Al₅NAs₄ [Cm], (010) slab, 3.8 Å slab by HISS → theoretical direct gap E_g,dir 3.103 eV
lead sesquioxide, (001) film, thickness ≈ 9 Å, Sn substituted for the outermost Pb by r2SCAN → theoretical direct gap E_g,dir 0.952 eV
KNaMoO2F4 [P4/nmm] by HSE06 → theoretical direct gap E_g,dir 3.432 eV
SiGe [Fmmm], (010) slab, 14.3 Å film with H-terminated surfaces by HSEsol → theoretical direct gap E_g,dir 1.048 eV
NaLi2LaP2 [P-3m1], (11-20) surface, 10.7 Å film by HSE06 → theoretical direct gap E_g,dir 1.724 eV
LiAgMoO₄ [I4̄] by HSEsol → theoretical direct gap E_g,dir 4.768 eV
MgSnSi2O6 [R3] by r2SCAN+D3(BJ) → theoretical direct gap E_g,dir 3.478 eV
titanium dioxide, (001) film, thickness ≈ 7 Å, Ta substituted for the outermost Ti by r2SCAN → theoretical direct gap E_g,dir 0.380 eV
calcium hydride iodide [P4/nmm], sheet, thickness of 3 layers by HSE06+D3 (remark: doubtful: the cell may not be fully relaxed) → theoretical direct gap E_g,dir 4.735 eV
stannite Cu₂HgSiTe₄ [I4̄2m], (100) slab, 6.1 Å slab by HSE06 → theoretical direct gap E_g,dir 1.269 eV
Mo2N3 [Cm], (010) surface, 8.5 Å film by HISS → theoretical direct gap E_g,dir 0.922 eV
Zn₂HfO₄ [Pbam], (010) slab, 4.8 Å slab by LDA → theoretical direct gap E_g,dir 2.833 eV